First-principles data

compound & system & method & remark & energy of the heaped or upright form less the flat-lying form [eV] \\
\hline
4-atom zinc cluster on the (0001) surface of ruthenium & adsorption only, no surface reaction & r²SCAN+rVV10 & this method missed its lab check; a larger cell may hold a lower, longer shape; the program warned about an electronic state & 1.06 \\
Ag_3/θ-TaN(0001) with 1 ML NH occupying the next N sites & adsorption only, no surface reaction & r²SCAN+rVV10 & this method missed its lab check; the program warned about an electronic state; the slab's magnetism may be an artefact; an idealized termination & -0.78 \\
Ru_5 cluster on the clean TiN(100) surface & adsorption only, no surface reaction & r²SCAN+rVV10 & this method missed its lab check & -0.86 \\
a 5-atom Nb cluster on monolayer MoS2 & unreacted with the surface & r²SCAN+rVV10 & this method missed its lab check; rests on an intact structure that is metastable against reacting with the surface & -1.07 \\
Al_4 cluster adsorbed on the α-cristobalite SiO$_2$(101) surface at a coverage of 4.9 single silanols/nm² & adsorption only, no surface reaction & rev-vdW-DF2 & the same calculation in r2SCAN+rVV10 missed its lab check; may include a change of the surface itself; rests on an intact structure that is metastable against reacting with the surface; the flat form isn't level & -0.15 \\
copper cluster (4 atoms) on α-phase Al$_2$O$_3$(0001) (fluorinated, 15.3 μ-F per nm²) & adsorption only, no surface reaction & DFT (PBEsol) & the same calculation in r2SCAN+rVV10 missed its lab check & -0.10 \\
cluster of 6 Ag atoms on the 2×1-reconstructed Si(100) surface with one H adsorbed on each dimer atom & adsorption only, no surface reaction & HSE06+D3(BJ)//r²SCAN+rVV10 & the same calculation in r2SCAN+rVV10 missed its lab check; rests on an intact structure that is metastable against reacting with the surface; the flat form isn't level & -0.16 \\